Calculated properties

iron aluminum germanide (Fe6AlGe) (P4/mmm, No. 123), (113) surface plane
functional: r²SCAN
work function: 4.52 eV